Calculated properties

When vanadium (V, which isn't a vacancy) on Si's site in 4H-SiC (P63mc) (on the 2a site with 4 C neighbours at a mean 1.88 Å) is calculated with DD-RSH-CAM (remark: this method missed its lab check), the highest stable charge is 1 e and the lowest stable charge is -1 e.
When the reaction MoH2Cp2* → MoHCp2* + H* on Mo(110) precovered with 6.8 O per nm² (1.75 nm² cell) is calculated with r²SCAN+rVV10//rev-vdW-DF2 (remark: the same calculation in rev-vdW-DF2 missed its lab check on clean surfaces' barriers), the energy of the transition state relative to the gas-phase reactant is -3.97 eV and the energy of the transition state less that on the clean surface, both relative to the gas is 0.64 eV.
When an O atom (bonded to 3 Ga; 2.87 Å from the defect) at interstitial H (charge +1; as a hydroxyl; nearest metals Ga at 2.3 Å, Ga at 2.6 Å, Ga at 2.6 Å, Ga at 2.7 Å and Ga at 2.9 Å) in non-crystalline In-Ga oxide of metal composition In:Ga = 1:5 is calculated with HSE06 on r²SCAN geometries (remark: such values missed their lab check; a learned potential made the glass), the quadrupole coupling C_Q of ¹⁷O is 3.52 MHz.
We ran transition-state theory on r²SCAN+rVV10 on a Rh adatom on bare InAs(110) (remark: this method missed its lab check on barriers; the adatom is metastable, as it's lower once it enters or rearranges the surface; it lies within the top layers, so is no ordinary adatom) and found that its rate per path of hopping in the easiest direction (25 °C) is 260 s⁻¹, its rate per path of hopping in the easiest direction (100 °C) is 25000 s⁻¹, its rate per path of hopping in the easiest direction (250 °C) is 4.6e+06 s⁻¹ and its rate per path of hopping in the easiest direction (400 °C) is 8.1e+07 s⁻¹.
When the reaction Ta(N(CH3)2)3N* → Ta(N(CH3)2)2N* + N(CH3)2* on N-terminated ε-TaN(10-11) is calculated with r²SCAN+rVV10//rev-vdW-DF2 (remark: this method puts whole depositions too far uphill), the reaction energy (each species adsorbed separately) is -1.12 eV.
When an O atom (neighbours Zn at 1.95 Å (which has 4 O), In at 2.11 Å (5 O), In at 2.16 Å (6 O), In at 2.24 Å (6 O)) in a-In–Ga–Zn–O with cation ratio In:Ga:Zn = 2:2:1 (no defects, quench #3, broadening = 1 eV, energy calibrated to expt. ZnO peak) is calculated with LAK with a full core hole on r²SCAN geometries (remark: not checked against measurements; a learned potential made the glass), the peak cross-section of the O K-edge absorption (1st of 5 peaks) is 1.02 Mb, the peak cross-section of the O K-edge absorption (2nd of 5 peaks) is 0.86 Mb, the peak cross-section of the O K-edge absorption (3rd of 5 peaks) is 0.75 Mb, the peak cross-section of the O K-edge absorption (4th of 5 peaks) is 0.42 Mb and the peak cross-section of the O K-edge absorption (5th of 5 peaks) is 0.39 Mb.
We ran a collision-limit estimate on r²SCAN-D4//PBE0-D3(BJ) on the gas-phase reaction BMe2(SiH3) → BMe(SiH3) + Me (remark: not checked against measurements) and found that its log10 of an upper bound on the high-pressure rate constant in s⁻¹ (200 °C) is -24.6, its log10 of an upper bound on the high-pressure rate constant in s⁻¹ (300 °C) is -17.1 and its log10 of an upper bound on the high-pressure rate constant in s⁻¹ (400 °C) is -11.9.
We ran DD-RSH-CAM on oxygen substituting for phosphorus in InP (indium monophosphide) and found that its distance from the O atom to its nearest neighbour, In (charge -1) is 2.23 Å and its displacement of the O atom from the lattice site (charge -1) is 0.07 Å.
When Pt(MeCp)Me3 adsorbed on TiN(111), with a full layer of O in the places of the next N, and H on one O in three (coverage 1.08 per nm², intact) is calculated with r²SCAN+rVV10 (remark: an idealized termination), the shortest nonbonded distance from adsorbate Pt to surface H is 2.73 Å, the largest change in Pt-C bond length on adsorption is -0.015 Å and the largest change in C-C bond length on adsorption is 0.010 Å.
When the gas-phase dissociation TeMe(CF3) → TeMe + CF3 is calculated with CCSD(T)//ωB97X-D3(BJ) (remark: not checked against measurements), the bond dissociation energy at 0 K is 2.24 eV.
We ran RPBE//rev-vdW-DF2 on SiH2I2 adsorbed on Ru/Si-terminated CsCl-type RuSi(110) (remark: the same calculation in rev-vdW-DF2 missed its lab check on binding energies) and found that its harmonic free energy of adsorption at 10 Pa (200 °C) is 0.48 eV, its harmonic free energy of adsorption at 10 Pa (300 °C) is 0.75 eV and its harmonic free energy of adsorption at 10 Pa (400 °C) is 1.01 eV.
When the gas-phase dissociative electron attachment e⁻ + InMe3(PH3) → InMe3⁻ + PH3 is calculated with PBE0-D3(BJ)//ωB97X-D3(BJ) (remark: not checked against measurements), the thermochemical threshold energy at 0 K is 0.09 eV.
When tetragonal (P42/nmc) ZrO2 with Mg on 9.38% of the cation sites and compensating vacancies on 4.69% of the O sites (stress-free, one quasi-random Zr29Mg3O61 cell) is calculated with hybrid DFT (HSE06) (remark: not checked against measurements; the tetragonal cell is distorted, and is tetragonal only on average), the computed band gap (counting any defect levels) is 5.7 eV.
We ran HSE06 ΔSCF on a Si atom (bonded to 4 O at 1.58 to 1.80 Å; 3.0 Å from the defect's centre; 3.8 Å into the amorphous SiO2 from the interface at the Si face (0001) of 4H-SiC) at an O vacancy (charge +2; 5.4 Å into the amorphous SiO2 from the interface at the Si face (0001) of 4H-SiC) in a stack of N-incorporated SiO<sub>2</sub> on the polar surfaces of 4H-SiC (remark: atoms' shifts narrowly missed their lab check; one small model of the interface; atoms move off their sites; the frozen core made Si's shifts 12% too large in test molecules; includes this model's interface dipole) and found that its core-level Si 2p binding-energy shift (relative to the mean line inside the 4H-SiC without the defect) is 4.69 eV.
When the Cl–I pair (neutral atoms, isolated) (lowest electronic state found, head-on collision, vs. center-of-mass energy) is calculated with scalar-relativistic MP2 (remark: not checked against measurements), the distance of closest approach (at 1 eV) is 1.858 Å, the distance of closest approach (at 3 eV) is 1.779 Å, the distance of closest approach (at 10 eV) is 1.621 Å, the distance of closest approach (at 30 eV) is 1.411 Å, the distance of closest approach (at 100 eV) is 1.129 Å and the distance of closest approach (at 300 eV) is 0.847 Å.
We ran RPBE//rev-vdW-DF2 on Ru(C2H5)Cp(CO)2 adsorbed on Ru(10-15) precovered with 8.9 NH per nm² (1.69 nm² cell) (remark: the same calculation in rev-vdW-DF2 missed its lab check on clean surfaces) and found that its adsorption energy (negative if bound) is 1.33 eV.
When β-Ga2O3 (C2/m) with Si on 4.17% of the Ga sites (1.6×10²¹ cm⁻³) (periodic array of neutral dopants, site beside 4 O, at the undoped r2SCAN lattice, site symmetry m, no spin-orbit coupling) is calculated with DFT (r2SCAN) (remark: not checked against measurements), the shift on doping of the lowest level into which the valence band edge splits is -0.229 eV, the spectral weight of the lowest level into which the valence band edge splits is 8 %, the shift on doping of the second-lowest level into which the valence band edge splits is -0.057 eV, the spectral weight of the second-lowest level into which the valence band edge splits is 37 %, the shift on doping of the third-lowest level into which the valence band edge splits is -0.007 eV and the spectral weight of the third-lowest level into which the valence band edge splits is 49 %.
We ran scalar-relativistic CCSD(T) on the P–Ru pair (neutral atoms, isolated) (lowest-lying state found, measured from the free-atom dissociation limit) (remark: not checked against measurements) and found that its interaction energy (1.8 Å apart) is -2.420 eV and its interaction energy (2 Å apart) is -3.008 eV.
We ran r²SCAN+rVV10 on a surface F atom (bonded to 2 Al; 1.5 Å below the adsorbate-free surface's top heavy atom) beside reacted NF3 (split into NO (with O from the slab, with no bond to the surface) and 3 × F (on Al)) on a-Al<sub>2</sub>O<sub>3</sub> with F coverage of 7.2 nm⁻² (0.90 nm⁻² coverage) (remark: one small patch, and a learned potential made the glass; the surface is metastable, as it has a lower form; other products may be lower) and found that its shortest bond length F-Al is 1.78 Å and its longest bond length F-Al is 2.04 Å.
We ran ωB97M-V//ωB97X-D3(BJ) on gaseous CH2BrI (name: bromoiodomethane) and found that its I 5p share of the extra electron's orbital in the fragmented anion is 98 % and its root-mean-square radius of the extra electron's orbital in the fragmented anion is 1.6 Å.
When the gas-phase reaction ZrEt(OMe)3 → ZrEt(OMe)2 + OMe is calculated with PBE0-D3(BJ), the Zr-O distance to the leaving ligand in the reactant is 1.922 Å, the total Wiberg-Mayer bond order to the leaving ligand is 0.98, the relaxed force constant of the bond that breaks is 375 N/m, the Bader charge on the leaving ligand in the reactant is -0.66 e and the electronic dissociation energy to unrelaxed fragments is 512 kJ/mol.
We ran rev-vdW-DF2//r²SCAN+rVV10 on the β-Si<sub>3</sub>N<sub>4</sub>(0001) surface bearing 6.0 NH<sub>2</sub> and 6.0 NH per nm², with adsorbed TaCl<sub>5</sub> (non-dissociative adsorption, θ = 0.67 nm⁻²) (remark: not checked against measurements; a bond of the surface opens) and found that its adsorption energy (negative if bound) is -1.46 eV.
We ran rev-vdW-DF2//r²SCAN+rVV10 on SiMe3(NMe2) adsorbed on Ge(100)-(2×1), with one Cl on each dimer atom (non-dissociative adsorption, θ = 0.78 nm⁻²) (remark: not checked against measurements) and found that its adsorption energy (negative if bound) is -0.50 eV.
We ran r²SCAN with HSE06 band edges on a zinc interstitial in c-boron monophosphide (using elemental reference phases for the atomic chemical potentials) (remark: a lower state may be missing; not checked against measurements) and found that its formation energy with Fermi level in mid gap is 6.17 eV and its most stable charge with Fermi level in mid gap is 2 e.
When Rh_ad on Al/Rh-terminated RhAl(110) (CsCl prototype) (surface reconstruction not considered) is calculated with DFT (r2SCAN) (remark: this method missed its lab check on pure metals' adatoms; uses lower magnetic states in which it wasn't relaxed), the migration barrier (along [001]) is 0.84 eV, the activation energy of diffusion, formation plus migration (along [001], stoichiometric crystal at 300 °C) is 2.89 eV, the migration barrier (across [001]) is 0.84 eV and the activation energy of diffusion, formation plus migration (across [001], stoichiometric crystal at 300 °C) is 2.89 eV.
We ran HSE06 ΔSCF on r²SCAN geometries on a hydrogen interstitial in hexagonal boron nitride (at the measured lattice, charge -1, atom: N with 3 B at 1.42 to 1.54 Å, 2.2 Å from the defect) (remark: such values missed their lab check) and found that its core-level N 1s binding-energy shift (relative to the perfect crystal) is -1.99 eV.
We ran LAK on r²SCAN geometries on an In atom (bonded to 5 O; 3.95 Å from the defect) at interstitial H (charge -1; as H on metal; nearest metals Zn at 1.6 Å, In at 2.0 Å, In at 2.4 Å, Zn at 2.8 Å and Ga at 3.7 Å) in a-In–Ga–Zn–O with cation ratio In:Ga:Zn = 2:1:1 (remark: such values missed their lab check, which had only other elements; a learned potential made the glass; usually not the lowest form at this charge; includes a lasting rearrangement of the glass; the sign means little, as η is near 1) and found that its quadrupole coupling C_Q of ¹¹⁵In is 163 MHz.
We ran DFT (r2SCAN) on paired La and Si vacancies in LaSi<sub>2</sub> (lanthanum disilicide) (No. 141) (remark: not checked against measurements; a lower path may exist) and found that its migration volume (in the basal plane) is 7.0 Å³, its Vineyard attempt frequency (in the basal plane) is 5.0 THz and its magnitude of the saddle's imaginary frequency (in the basal plane) is 1.4 THz.
We ran r²SCAN-D4//ωB97X-D3(BJ) on the gas-phase dissociative ionization e⁻ + Ta(NtBu)Br3 → Ta(NtBu)Br2⁺ + Br + 2 e⁻ (remark: not checked against measurements) and found that its thermochemical threshold energy at 0 K is 11.82 eV.
We ran RPBE on r²SCAN+rVV10 geometries on one Fe atom on free-standing monolayer h-BN with a single B vacancy (remark: the same calculation in r2SCAN+rVV10 missed its lab check) and found that its binding energy (at its deepest site, against the free atom, positive if bound) is 7.94 eV, its energy relative to the free atom (at the transition state for passing through) is -6.88 eV, its energy relative to an adatom on the pristine sheet (at its deepest site) is -8.08 eV and its energy relative to an adatom on the pristine sheet (at the transition state for passing through) is -7.03 eV.
We ran RPBE on the vacancy-mediated Pd self-diffusion jump in Pd<sub>2</sub>Si (dipalladium silicide) (No. 189) (2.85 Å hop from the 3f to the 3g Pd sublattice, along (0.26, 0.39, 0.5) in crystal coordinates) (remark: not checked against measurements; the crystal distorts easily, so it may depend on the cell; may depend on the cell's size; another atom leaves its site on the way) and found that its energy barrier is 0.78 eV and its energy barrier of the reverse jump is 0.76 eV.
We ran DFT (r2SCAN) on a Ga atom (bonded to 4 O; 3.61 Å from the defect) at an O vacancy holding two H (charge +2; as one H on metal and a hydroxyl; the missing O was bonded to 2 In and 2 Ga; nearest metals Ga at 1.8 Å, In at 2.0 Å, Ga at 2.4 Å, In at 2.6 Å and In at 3.7 Å) in amorphous InGaZnO4 (cooled at 270 K/ps) (remark: such values missed their lab check; a learned potential made the glass) and found that its quadrupole coupling C_Q of ⁷¹Ga is 18.3 MHz and its field-gradient asymmetry η is 0.75.